Q: What does HSE06 give for a Mo-on-Hf substitution in monoclinic hafnia (total magnetization (μB): 1 for q = -3, 0 for q = -4, metastable minimum for q = -3) (remark: one charge is never the lowest (negative U); the host also self-traps holes; such energies were too low in their lab check)?
A: The vertical photoluminescence energy for hole capture at charge -4 is 4.65 eV.